{"compound": "O vacancy near the Al2O3/cation-terminated In0.5Ga0.5As(001) interface", "system": "5.8 Å into the amorphous Al2O3 from interface 2, the lower cation-terminated (001) face of In0.5Ga0.5As against Al2O3, at a site bonded to 3 Al", "method": "HISS", "remark": "one site in one model; a metastable level in HSE06; not converged with the cell's size; the same calculation in HSE06 missed its lab check", "transition level above valence band of In0.5Ga0.5As (+1/0) [eV]": 0.76}